| formula | space group | method | remark | result |
|---|---|---|---|---|
| cubic VRu$_{3}$ | #221 | DFT (PBEsol) | - | single-crystal elastic constant C44 200.3 GPa; VRH Poisson's ratio 0.288; polycrystalline longitudinal elastic wave velocity v$_{l}$ 6.789 km/s; v$_{t}$ (polycrystal) 3.706 km/s; Debye characteristic temperature from elastic data 519.8 K |
| tetragonal Mg$_{2}$HfIn | #123 | MACE-MPA-0 (machine-learned potential) | - | single-crystal elastic constant C44 59.50 GPa; VRH Poisson's ratio 0.231; polycrystalline longitudinal elastic wave velocity v$_{l}$ 4.395 km/s; v$_{t}$ (polycrystal) 2.601 km/s; Debye characteristic temperature from elastic data 308.6 K |
| trigonal Zn$_{3}$Hg$_{3}$Se$_{5}$Te | #156 | Stillinger-Weber (force field) | - | single-crystal elastic constant C44 18.27 GPa; VRH Poisson's ratio 0.337; polycrystalline longitudinal elastic wave velocity v$_{l}$ 3.552 km/s; v$_{t}$ (polycrystal) 1.761 km/s; Debye characteristic temperature from elastic data 198.5 K |
| tetragonal Y$_{2}$CuZn$_{4}$Ga$_{3}$ | #115 | PET-OMat-S (machine-learned potential) | - | single-crystal elastic constant C44 37.96 GPa; VRH Poisson's ratio 0.323; polycrystalline longitudinal elastic wave velocity v$_{l}$ 4.300 km/s; v$_{t}$ (polycrystal) 2.198 km/s; Debye characteristic temperature from elastic data 279.3 K |
| tetragonal Mg$_{2}$SnSe$_{4}$ | #121 | PET-MAD-S 1.6+D3(BJ) (machine-learned potential) | - | single-crystal elastic constant C44 24.85 GPa; VRH Poisson's ratio 0.292; polycrystalline longitudinal elastic wave velocity v$_{l}$ 3.474 km/s; v$_{t}$ (polycrystal) 1.884 km/s; Debye characteristic temperature from elastic data 206.2 K |
| rhombohedral Ga$_{7}$AlP$_{4}$Bi$_{4}$ | #160 | SevenNet-l3i5 (machine-learned potential) | - | single-crystal elastic constant C44 20.28 GPa; VRH Poisson's ratio 0.324; polycrystalline longitudinal elastic wave velocity v$_{l}$ 3.658 km/s; v$_{t}$ (polycrystal) 1.865 km/s; Debye characteristic temperature from elastic data 209.3 K |
| tetragonal YbScRh$_{2}$Te$_{2}$ | #115 | PET-OMat-S (machine-learned potential) | - | single-crystal elastic constant C44 54.96 GPa; VRH Poisson's ratio 0.290; polycrystalline longitudinal elastic wave velocity v$_{l}$ 4.497 km/s; v$_{t}$ (polycrystal) 2.444 km/s; Debye characteristic temperature from elastic data 291.0 K |
| rhombohedral Sn$_{8}$Si$_{7}$C | #160 | MACE-MPA-0 (machine-learned potential) | - | single-crystal elastic constant C44 20.73 GPa; VRH Poisson's ratio 0.342; H$_{V}$ (empirical estimate) 3.584 GPa; polycrystalline longitudinal elastic wave velocity v$_{l}$ 4.620 km/s; v$_{t}$ (polycrystal) 2.263 km/s; Debye characteristic temperature from elastic data 255.7 K |
| V2PtPdGa2 | P-6m2 | SevenNet-l3i5 (machine-learned potential) | not the ground state | single-crystal elastic constant C44 23.10 GPa; VRH Poisson's ratio 0.463 |
| rhombohedral Nb$_{2}$Co$_{3}$Sn$_{2}$ | #160 | PET-OMat-S (machine-learned potential) | - | single-crystal elastic constant C44 47.83 GPa; VRH Poisson's ratio 0.380; polycrystalline longitudinal elastic wave velocity v$_{l}$ 4.997 km/s; v$_{t}$ (polycrystal) 2.199 km/s; Debye characteristic temperature from elastic data 292.6 K |
| rhombohedral LaFAt$_{2}$ | #160 | PET-MAD-S 1.6+D3(BJ) (machine-learned potential) | - | single-crystal elastic constant C44 9.32 GPa; VRH Poisson's ratio 0.270 |
| tetragonal MgVCo$_{4}$Ga$_{2}$ | #123 | MACE-MPA-0 (machine-learned potential) | - | single-crystal elastic constant C44 118.1 GPa; VRH Poisson's ratio 0.303; polycrystalline longitudinal elastic wave velocity v$_{l}$ 5.884 km/s; v$_{t}$ (polycrystal) 3.127 km/s; Debye characteristic temperature from elastic data 451.7 K |
| tetragonal FePt$_{3}$Ni$_{12}$ | #123 | MACE-MPA-0 (machine-learned potential) | - | single-crystal elastic constant C44 126.5 GPa; VRH Poisson's ratio 0.308; polycrystalline longitudinal elastic wave velocity v$_{l}$ 5.382 km/s; v$_{t}$ (polycrystal) 2.834 km/s; Debye characteristic temperature from elastic data 412.5 K |
| Cd3Zn4S3Te4 | R3m | PET-OMat-S (machine-learned potential) | - | single-crystal elastic constant C44 15.67 GPa; VRH Poisson's ratio 0.324; polycrystalline longitudinal elastic wave velocity v$_{l}$ 3.638 km/s; v$_{t}$ (polycrystal) 1.857 km/s; Debye characteristic temperature from elastic data 203.8 K |
| hexagonal TiPtSi | #189 | DFT (r2SCAN) | - | single-crystal elastic constant C44 106.8 GPa; VRH Poisson's ratio 0.288; polycrystalline longitudinal elastic wave velocity v$_{l}$ 5.771 km/s; v$_{t}$ (polycrystal) 3.150 km/s; Debye characteristic temperature from elastic data 425.7 K |
| 9R perovskite BaSiO$_{3}$ | - | rigid-ion Morse (force field) | - | single-crystal elastic constant C44 49.83 GPa; VRH Poisson's ratio 0.300; polycrystalline longitudinal elastic wave velocity v$_{l}$ 6.277 km/s; v$_{t}$ (polycrystal) 3.352 km/s; Debye characteristic temperature from elastic data 482.7 K |
| trigonal LaOsSbO$_{6}$ | #149 | DFT (PBEsol) | - | single-crystal elastic constant C44 57.97 GPa; largest local spin magnetic moment μ$_{spin}$ 1.509 μB; VRH Poisson's ratio 0.337; polycrystalline longitudinal elastic wave velocity v$_{l}$ 5.329 km/s; v$_{t}$ (polycrystal) 2.644 km/s; Debye characteristic temperature from elastic data 366.9 K |
| tetragonal CrRu$_{4}$ | #87 | MACE-MPA-0 (machine-learned potential) | - | single-crystal elastic constant C44 221.1 GPa; VRH Poisson's ratio 0.255; polycrystalline longitudinal elastic wave velocity v$_{l}$ 6.895 km/s; v$_{t}$ (polycrystal) 3.953 km/s; Debye characteristic temperature from elastic data 546.1 K |
| rhombohedral Ti$_{2}$MoCo$_{6}$Ni$_{3}$ | #160 | SevenNet-l3i5 (machine-learned potential) | - | single-crystal elastic constant C44 50.78 GPa; VRH Poisson's ratio 0.360; polycrystalline longitudinal elastic wave velocity v$_{l}$ 5.604 km/s; v$_{t}$ (polycrystal) 2.621 km/s; Debye characteristic temperature from elastic data 388.1 K |
| rhombohedral Ga$_{7}$P$_{3}$As$_{4}$ | #160 | MACE-MPA-0 (machine-learned potential) | - | single-crystal elastic constant C44 34.64 GPa; VRH Poisson's ratio 0.274; H$_{V}$ (empirical estimate) 5.857 GPa; polycrystalline longitudinal elastic wave velocity v$_{l}$ 5.173 km/s; v$_{t}$ (polycrystal) 2.885 km/s; Debye characteristic temperature from elastic data 339.2 K |
| Co7Pd2 | P-62m | PET-OMat-S (machine-learned potential) | - | single-crystal elastic constant C44 27.50 GPa; VRH Poisson's ratio 0.379; polycrystalline longitudinal elastic wave velocity v$_{l}$ 4.874 km/s; v$_{t}$ (polycrystal) 2.152 km/s; Debye characteristic temperature from elastic data 314.9 K |
| trigonal Ca$_{2}$Al$_{2}$Te$_{5}$ | #164 | PET-MAD-S 1.6+D3(BJ) (machine-learned potential) | - | single-crystal elastic constant C44 12.32 GPa; VRH Poisson's ratio 0.289 |
| rhombohedral Nb$_{2}$V$_{3}$Mo | #166 | SevenNet-0 (machine-learned potential) | - | single-crystal elastic constant C44 35.99 GPa; VRH Poisson's ratio 0.409; polycrystalline longitudinal elastic wave velocity v$_{l}$ 5.671 km/s; v$_{t}$ (polycrystal) 2.224 km/s; Debye characteristic temperature from elastic data 299.8 K |
| NaRbLa2O4 | P-6m2 | MACE-MPA-0 (machine-learned potential) | doubtful: the cell is unstable against strain in DFT | single-crystal elastic constant C44 2.05 GPa; VRH Poisson's ratio 0.381 |